Computed values

DFT-HSE06 predicts that the Na-S pair (Na$_\text{Zn}$–S$_\text{O}$) in ZnO (charge 0, spin 1/2, about C3v symmetry, nucleus: Zn with 4 O at 1.96 to 1.98 Å, 4.58 Å from the atom with the most spin, mean of 6 alike) (remark: this charge is never the stable one; the isotropic part lacks core polarization) has an isotropic ⁶⁷Zn hyperfine coupling a of -2.27 MHz and an axial ⁶⁷Zn hyperfine coupling b (A∥ = a + 2b) of 0.27 MHz.